DFT results

With finite-field PBEsol, we obtain for those unreacted Si-H bonds that were held in place (14 per cell) around the step Cl* + H* → HCl(g) (with both atoms from the first of two neighbouring top atoms that aren't dimerised (SiH-Cl and SiH-H); each site atom also has an outer H) on otherwise H-covered Si(001)-2×1 (2.4 nm² cell) (remark: not checked against measurements; the product may have lower forms; each bond is taken as a local mode) a total IR int. of their str. modes (after step, out-of-plane E-field) of 178 km/mol.